{"compound": "Zn5S4Se", "space_group": "R3m", "method": "PET-OMAD-S (machine-learned potential)", "volume [Å³ per atom]": 19.8}
{"compound": "B27 BFe", "system": "ε_biax = -1% in the (001) plane", "method": "PBE", "magnetic moment [μB per atom]": 0.58, "lab value": "unstrained BFe (Pnma): saturation moment per atom 0.56 μB (extrapolated to 0 K)"}
{"compound": "Ge3Si5", "space_group": "R3m", "method": "SevenNet-0 (machine-learned potential)", "volume [Å³ per atom]": 21.5}
{"compound": "trigonal C3Ge2Si5", "space_group": "P3m1, #156", "method": "optB88-vdW", "remark": "doubtful: it includes the strain energy of another functional's geometry", "formation energy [eV per atom]": 0.14}